Computed values

| Crystal | Symmetry | System | Functional | Remark | Result |
|---|---|---|---|---|---|
| ZrCl₄ on 1 ML H-capped Ge(111) (one H atop each top Ge) | - | 0.80 intact molecules per nm² | r2SCAN+rVV10 | - | Q_Bader(adsorbate), net -0.06 e; vacuum level shift ΔE_vac due to adsorption 0.45 eV |
| bare monoclinic HfO2(-111) | - | reaction CCTBA → CO* + C11H10Co2O5* (dissociative adsorption), 1.31 nm² cell | transition-state theory on rev-vdW-DF2//r2SCAN+rVV10 | r2SCAN+rVV10 missed its lab check on barriers; a higher saddle may lie on the way; a lower path may exist; a more strongly bound state lies off this path | lg(k/s⁻¹), adsorbed state → TS, at 100 °C -20.0; lg(k/s⁻¹), adsorbed state → TS, at 200 °C -12.8; lg(k/s⁻¹), adsorbed state → TS, at 300 °C -8.1; lg(k/s⁻¹), adsorbed state → TS, at 400 °C -4.8 |
| bare Ti(0001) surface | - | surface Ti atom (bonded to 9 Ti, and to S of the adsorbate; 0.1 Å below the adsorbate-free surface's top heavy atom) beside reacted EtSH (split into C2H5S (on Ti) and H (on Ti)), surface coverage 0.84 nm⁻² | r2SCAN+rVV10 | other products may be lower | minimum Ti–Ti bond length 2.70 Å; largest bond length d(Ti–Ti) 3.39 Å; surface–adsorbate Ti–S bond length 2.37 Å |
| reaction Co(iPr-amd)2* → Co(CH3CH(CH2)NC(CH3)NCH(CH3)CH3)(iPr-amd)* + H* on Co/Si-terminated CoSi(100) precovered with 2.6 CH3 per nm² | - | 1.56 nm² cell, iPr-amd: N,N'-diisopropylacetamidinate | harmonic transition-state theory on r2SCAN+rVV10//rev-vdW-DF2 | the same calculation in rev-vdW-DF2 missed its lab check on clean surfaces' barriers; the energy of spin polarization is rev-vdW-DF2's; the slab's lower magnetic state isn't used; may be too fast, as any rise to the separated fragments isn't counted; may be bound too weakly, as this method favours another spin | log10(reaction probability per collision from the gas) at 300 °C, site blocking by the layer ignored 0.0 |
| 4 ML WS₂ with layer sequence (AbA)(BcB)(AbA)(BaB) | - | registry given bottom first, anions in caps | rev-vdW-DF2 | not checked against measurements; this method probably binds layers somewhat too strongly | areal binding energy per interlayer interface 22.61 meV Å⁻² |
| amorphous As2Se3 | - | one NO molecule, at one cell's lowest site, centred 3.03 Å from the nearest atom of the undisturbed glass, closest contact N to As 2.83 Å, at rest | r2SCAN+rVV10 | a learned potential made the glass; the search can miss sites where the gas takes an electron or reacts | molecular Bader charge -0.11 e; on-molecule spin as a fraction of the free-molecule spin (S/S_free) 0.91; bond length of the molecule 1.170 Å; maximum displacement d_max of any glass atom 0.29 Å; glass deformation energy E_def 0.04 eV |
| theta-aluminum oxide | - | H interstitial defect complexed with Al-site Mg, charge -1, spin 1/2, on the Al site with 6 O at a mean 1.93 Å, about C1 symmetry, nucleus: Al with 4 O at 1.77 to 1.79 Å and 1 H at 1.99 Å, 1.99 Å from the atom with the most spin | DD-PBE0 on HSE06 geometries | this charge is never the stable one; the isotropic part lacks core polarization | ²⁷Al isotropic hyperfine coupling constant 17.7 MHz; ²⁷Al dipolar hyperfine coupling b (A_∥ = a_iso + 2b) 8.51 MHz |
| aqueous half-reaction [TiOCl3(OH)]²⁻ + H2O + H⁺ + e⁻ ⇌ [TiCl3(OH)2(H2O)]²⁻ | - | - | PBE0-D3(BJ)/SMD//B3LYP-D4 with 12 explicit outer waters | the method's mean absolute error on like measurements is 0.19 V | standard electrode potential relative to the standard hydrogen electrode (SHE) -0.03 V |
| non-crystalline InGaZnO₄ | - | reaction Ga-O + H2O → Ga-OH + H-O of one molecule with one Ga-O bond, representative Ga–O bond of 1.87 Å, attacked Ga 5-coordinated by O, leaving O bonded to 1 Ga, 2 Zn and 1 In at 103°, 106° and 131° to the bond | r2SCAN+rVV10 | a learned potential made the glass; other bonds change too; the attacked bond doesn't fully break | ZPE correction to the reaction energy (from the gas-phase molecule and pristine glass) 0.09 eV |
| beta-gallium(III) oxide | - | Ga-site Li complexed with Ga-site Hf, charge-state-specific ground-state geometry | HSEsol | the supercell may bias an open shell's anisotropy; not checked against measurements | lowest principal elastic dipole moment at charge +1 and E_F = E_v (positive sign: defect expands the lattice) 9.2 eV; median eigenvalue of P_ij for q = +1 and E_F = E_v (positive = lattice expansion) 12.2 eV; P_max(q = +1, E_F = E_VBM), largest eigenvalue of the elastic dipole tensor (positive = expansion) 13.5 eV |
| Si₃H₈* → SiH₃SiH₂* + SiH₃* step on Si-terminated NbSi₂(10-12) already holding 3.9 N(CH₃)₂* per nm² | - | lateral cell area: 1.53 nm² | harmonic transition-state theory on rev-vdW-DF2 | this method missed its lab check on clean surfaces' barriers; the surface itself rearranges; the layer rearranges into a higher form than its reference, and a lower one may exist; any barrier to entering the layer is left out; only an estimate, as no saddle converged | log10(reaction probability per collision from the gas) at 300 °C, site blocking by the layer ignored -9.5 |
| an O vacancy in amorphous In-Ga-Zn oxide (In:Ga:Zn = 5:1:3) | - | - | r2SCAN | a learned potential made the glass; probably too shallow; leaves out levels buried in the valence band; some of its traps are shallow in r2SCAN, and may ionise in a larger cell | inter-site standard deviation of the occupied defect-state Kohn-Sham eigenvalue, charge 0 0.24 eV |
| OH⁻-mediated Si–Ge bond scission in the SiGe model cluster SiH₂(GeH₃)-GeH₃ in water | - | no added explicit waters, c(etchant) = 1 mol dm⁻³, via an associative pathway | ωB97M-V/SMD//B3LYP-D4 | this method missed its lab check; the change with temperature is unreliable; with so few waters the barrier may be far off; ωB97M-V's barriers for Ge and SiGe are far above those from measured etch rates | Gibbs free energy barrier at 80 °C (largest rise from the reactants or any preceding minimum) 32.6 kJ/mol; base-10 logarithm of the per-bond Eyring rate in s⁻¹ at 80 °C and an etchant concentration of 1 mol L⁻¹ 8.0 |
| amorphous gallium-zinc oxide (1:2 Ga:Zn) | - | O atom (bonded to 1 Ga and 2 Zn at 1.83 to 1.95 Å), defect-free quenched configuration #5 | LAK on r2SCAN geometries | such values missed their lab check; a learned potential made the glass | ¹⁷O quadrupolar coupling constant C_Q 4.08 MHz |
| amorphous In-Ga-Zn oxide (In:Ga:Zn = 2:1:3) | - | O atom (bonded to 2 In and 2 Zn at 1.93 to 2.22 Å), defect-free, quenched sample 3 | LAK on r2SCAN geometries | such values missed their lab check; a learned potential made the glass | ¹⁷O quadrupolar coupling constant C_Q 1.73 MHz |
| reaction TaCp2* + H* → Ta(Cp)* + CpH* on N-terminated ε-TaN(10-11) | - | - | r2SCAN+rVV10//rev-vdW-DF2 | this method puts whole depositions too far uphill | energy change of the surface reaction, each species adsorbed on its own 0.44 eV |
| rhombohedral yttrium oxyfluoride | R-3m, No. 166 | O-site N | G0W0 from r2SCAN + r2SCAN relaxation energies | a charge may not be stable; an unsure finite-size correction; the carriers may be the host's own; the host's gap may be too narrow; not converged with the cell's size; not checked against measurements | (5+/4+) transition level above the valence band 0.36 eV |
| chlorine-terminated Si₀.₅Ge₀.₅ (100) in the 2×1 reconstruction with singly capped dimer atoms | - | one impact of a neutral 15 eV Ar atom, normal incidence, impact parameter 0.53 Å to Cl (2.0 Å above the top) and 1.22 Å to Ge (at the top), slab at 0 K, depths below the host's highest atom, negative above it | r2SCAN molecular dynamics | one trajectory, not a mean | slab kinetic energy at 194.8 fs 3.12 eV; slab kinetic energy at 320.8 fs 3.67 eV |
| α-cristobalite SiO2(101) with 4.9 single silanols per nm², then modified (OH replaced by Cl: 1.2 per nm²) | - | recoil ejection of Si from the surface, kick along the outward normal to the Si atom, which has 4 Si-O bonds to the surface and lies 2.77 Å below the highest atom, 1.63 nm² cell at 0 K, one trajectory after a recoil of 30.48 eV | r2SCAN molecular dynamics | - | sphere-integrated magnetic moment on the Si after 35.39 fs 0.24 Bohr magnetons; sphere-integrated magnetic moment on the Si after 42.57 fs 0.30 Bohr magnetons; sphere-integrated magnetic moment on the Si after 53.07 fs 0.36 Bohr magnetons; sphere-integrated magnetic moment on the Si after 63.57 fs 0.43 Bohr magnetons; sphere-integrated magnetic moment on the Si after 75.57 fs 0.47 Bohr magnetons |
| silicon | - | substitutional Ga complexed with substitutional Au, charge -1, spin 1/2, about Cs symmetry, nucleus: Si with 3 Si at 2.32 to 2.37 Å and 1 Au at 2.39 Å, with the most spin, mean of 2 alike | HSE06 | the isotropic part lacks core polarization | smallest-magnitude principal value of the ²⁹Si hyperfine tensor -84.5 MHz; middle principal silicon-29 HFC value by magnitude -85.9 MHz; largest-magnitude principal value of the ²⁹Si hyperfine tensor -154 MHz |
| a bilayer of SnSSe (Se-Sn-S from the bottom) on HfSe2 in AbC BaC stacking | - | sites lettered from the bottom, anions in capitals, strained to a common lattice | HSE06 on r2SCAN+rVV10 geometries | not checked against measurements | valence band edge E_v at the zone centre relative to the vacuum above the top surface -6.441 eV; contribution of layer 1 from the bottom to the valence band maximum 99 %; contribution of layer 2 from the bottom to the valence band maximum 1 %; conduction band minimum at M relative to the top vacuum level -5.313 eV; CBM weight on layer 1 from the bottom 58 %; CBM weight on layer 2 from the bottom 42 % |
| Si-Si bond of Si(OH)F-Si on an edge of an H-terminated ten-atom silicon cluster (a (100) surface model), oxidized by H₂O₂ in the presence of NH₃ in water | - | 3 more explicit waters, c(etchant) = 1 mol/L, etchant preassembled, oxidation in multiple steps | LC-ωPBE-D3(BJ)/SMD//B3LYP-D4 | this method missed its lab check | ΔG of the reactant complex vs. separated reactants (25 °C) 7.0 kJ/mol; Gibbs free energy of the first transition state (Si-O bond formation and H transfer) relative to the separated reactants at 25 °C 39.0 kJ/mol; Gibbs free energy of the intermediate (adduct) relative to the separated reactants at 25 °C 3.7 kJ/mol; Gibbs free energy of TS2 (Si–O formation, Si–Si and O–O cleavage, H transfer) relative to the separated reactants at 25 °C 38.9 kJ/mol; product-complex free energy at 25 °C, referenced to the free reactants -508.2 kJ/mol |
| acid hydrolysis of the Al–N bond in the AlN cluster model Al(NH₂)₂(NH₃)-NHAl(NH₂)₂(NH₃) by aqueous H₃O⁺ | - | 3 extra explicit H2O, [etchant] = 1 M, hydrolysis pathway | ωB97M-V/C-PCM//B3LYP-D4 | this method missed its lab check; the change with temperature is unreliable; the metal has fewer neighbors than in many solids, so may react far more easily than its film; the metal may hold too few waters; ωB97M-V's barriers on metals are below measured ones; forms with a further bridge, which can be much lower, were left out | base-10 logarithm of the per-bond Eyring rate in s⁻¹ at 80 °C and an etchant concentration of 1 mol L⁻¹ 5.4; base-10 logarithm of the per-bond Eyring rate in s⁻¹ at 160 °C and an etchant concentration of 1 mol L⁻¹ 6.9 |
| aluminum nitride | - | Al-site Ti complexed with N-site O, charge +1, spin 1/2, about Cs symmetry, nucleus: Al with 4 N at 1.87 to 1.90 Å, 3.16 Å from the atom with the most spin, mean of 2 alike | DD-PBE0 on HSE06 geometries | the isotropic part lacks core polarization | ²⁷Al isotropic hyperfine coupling constant 11.6 MHz; ²⁷Al dipolar hyperfine coupling b (A_∥ = a_iso + 2b) 1.03 MHz |